Calculated properties

Formula, Space group, Case, Theory, Formation energy from the elements [eV/atom], experiment
triclinic MgSc2SiSe6, P-1, -, r²SCAN+rVV10, -1.4, -
monoclinic TiCu3Si3, C2/m, -, r2SCAN, -0.2, -
orthorhombic TiRuTeO7, P212121, -, r²SCAN+rVV10, -1.8, -
monoclinic Ba3Zn3N4, C2/m, -, r2SCAN, -0.4, -
monoclinic Ti2Ni3As4, Pm, -, r²SCAN+rVV10, -0.6, -
Y2NiSiO6, Pca21, -, r²SCAN+U, -3.1, -
Cu3O4, Pnnm, -, r2SCAN, -0.6, -
orthorhombic Au2ScRuO6, Cmmm, -, r2SCAN, -1.2, -
trigonal AuWSe3, P-3m1, -, r²SCAN+rVV10, -0.2, -
orthorhombic Zn3Ge3N4, I212121, -, r2SCAN, -0.2, -
tetragonal Zr2(BO4)(PO4), I-4, -, r2SCAN, -3.0, -
rhombohedral Ba2Hg6Sc3CrOs4O24, R-3, -, r²SCAN+rVV10, -1.8, -
hexagonal VN, P-62m, -, r2SCAN, -1.2, "VN (Fm-3m): formation enthalpy -217.2 kJ/mol, or -1.126 eV/atom (298 K)"
monoclinic SrLa2MnO6, Cc, -, r²SCAN+U, -3.1, -
monoclinic RhVS4, P21/c, -, r²SCAN+rVV10, -0.7, -
hexagonal NiNb2N3, P63/mcm, -, r2SCAN, -0.9, -
monoclinic FePb2Sb, P21/m, -, r²SCAN+rVV10, 0.2, -
tetragonal ThCoSn, P4/nmm, -, r2SCAN, -0.4, -
monoclinic GeSbBr8, C2, spin-restricted, r²SCAN+rVV10, -0.6, -
Mn4N3, Pm-3m, -, r2SCAN, -0.5, -
orthorhombic BeBr2, Pca21, -, rev-vdW-DF2, -1.0, BeBr2 (Ibam): formation enthalpy -1.28 eV/atom (298 K)
orthorhombic Ti2TaC3, Pnma, -, r2SCAN, -0.9, -
trigonal Ni3PdSb3, P-3m1, -, r²SCAN+rVV10, -0.2, -
triclinic Sr2MgO2(SO4), P-1, -, r2SCAN, -2.5, -
tetragonal KBe4P3, P4/mmm, -, r2SCAN, -0.5, -
trigonal Mn2FeO6, P-31m, -, r²SCAN+U+rVV10, -1.5, -
orthorhombic ordered Ge0.25Si0.75, C2221, -, r2SCAN, 0.0, -
orthorhombic Ba2FeCrO5, Imma, -, r²SCAN+U, -2.5, -
monoclinic ZnMnO2, Cm, -, r²SCAN+U, -1.8, -
rhombohedral Co3Ni2Cu8, R-3m, -, r2SCAN, 0.0, -
tetragonal FeCoAg2, P4mm, -, r2SCAN, 0.1, -
Cu2Sb, R3m, no spin, r²SCAN+rVV10, 0.0, Cu2Sb (P4/nmm): formation enthalpy -12.6 kJ/mol (298 K)